MgO<sub>2</sub>Zn (#26), Si replacing Zn (Si<sub>Zn</sub>), an ordered alloy by HSE06 hybrid DFT (remark: this charge state isn't settled) → shortest Si–O bond length, q = +2 1.66 angstrom, Si off-site displacement, q = +2 0.02 angstrom